At the transition-state theory on r²SCAN+rVV10 level, HfCl4 adsorbed on a full inhibitor layer of diethyl sulfide (bound by Et2S → C2H5S* + C2H5*; 2.7 per nm²), less one molecule per cell, on bare (110) face of tungsten (supercell area 1.48 nm², p_gas = 10 Pa) (remark: not checked against measurements; with estimated vibrations) shows a log10 of the fractional coverage of physisorbed or chemisorbed intact molecules in equilibrium with the gas at 250 °C, not counting reactions of 0.0. At the transition-state theory on ωB97M-V//r²SCAN+rVV10 level, HfCl4 adsorbed on a full inhibitor layer of butyltrihydroxysilane (bound by Si(nBu)(OH)3 + H* → SiC4H11O2* + H2O; 2.8 per nm²) on amorphous SiO₂ surface with an OH density of 4.1 nm⁻² (supercell area 1.45 nm², p_gas = 10 Pa) (remark: not checked against measurements; one patch of a glass that a learned potential made; the slab has a lower form; with estimated vibrations) shows a log10 of the fractional coverage of physisorbed or chemisorbed intact molecules in equilibrium with the gas at 250 °C, not counting reactions of 0.0. At the transition-state theory on r²SCAN+rVV10 level, MoF6 adsorbed on a full inhibitor layer of butylphosphonic acid (bound by BuPO3H2 → PC4H10O3* + ½ H2; 5.6 per nm²) on TiN (100), bare (supercell area 1.78 nm², p_gas = 10 Pa) (remark: not checked against measurements; the adsorbed precursor is ionized, so this holds only at about one per cell; with estimated vibrations) shows a log10 of the fractional coverage of physisorbed or chemisorbed intact molecules in equilibrium with the gas at 400 °C, not counting reactions of -3.2. At the transition-state theory on optB88-vdW//r²SCAN+rVV10 level, (cyclopentadienyl)tris(dimethylamido)hafnium adsorbed on a full inhibitor layer of N,N-dimethylaniline (bound by PhNMe2 → C8H10N* + ½ H2; 1.9 per nm²) on bare (0001) face of ruthenium (supercell area 1.57 nm², p_gas = 10 Pa) (remark: not checked against measurements; with estimated vibrations) shows a log10 of the fractional coverage of physisorbed or chemisorbed intact molecules in equilibrium with the gas at 250 °C, not counting reactions of -7.0. According to transition-state theory on rev-vdW-DF2//r²SCAN+rVV10, HfCl4 adsorbed on β-Si₃N₄(0001) surface terminated with 6.0 Si-H and 6.0 NH groups per nm² (supercell area 1.50 nm², p_gas = 10 Pa) (remark: not checked against measurements) has a log10 of the fractional coverage of physisorbed or chemisorbed intact molecules in equilibrium with the gas at 250 °C, not counting reactions of -7.8. At the transition-state theory on r²SCAN+rVV10 level, MoOCl4 adsorbed on a full inhibitor layer of ethanol (bound by EtOH + OH* → C2H5O* + H2O; 5.4 per nm²) on amorphous Al₂O₃ surface with an OH density of 7.2 nm⁻² (supercell area 1.11 nm², p_gas = 10 Pa) (remark: not checked against measurements; one patch of a glass that a learned potential made; the slab has a lower form; with estimated vibrations) shows a log10 of the fractional coverage of physisorbed or chemisorbed intact molecules in equilibrium with the gas at 400 °C, not counting reactions of -9.7. According to transition-state theory on optB88-vdW//r²SCAN+rVV10, acetic acid adsorbed on bare (110) face of molybdenum (supercell area 1.12 nm², p_gas = 10 Pa) (remark: not checked against measurements; the adsorbed molecule has a nearly broken bond) has a log10 of the fractional coverage of physisorbed or chemisorbed intact molecules in equilibrium with the gas at 250 °C, not counting reactions of 0.0. According to transition-state theory on ωB97M-V//r²SCAN+rVV10, HfCl4 adsorbed on a full inhibitor layer of iodoethane (bound by EtI → C2H5* + I*; 1.7 per nm²), less one molecule per cell, on amorphous HfO2 with 6.7 OH per nm² (1.19 nm² cell, gas at 10 Pa) (remark: not checked against measurements; one patch of a glass that a learned potential made; with estimated vibrations) has a log10 of the fractional coverage of physisorbed or chemisorbed intact molecules in equilibrium with the gas at 250 °C, not counting reactions of 0.0.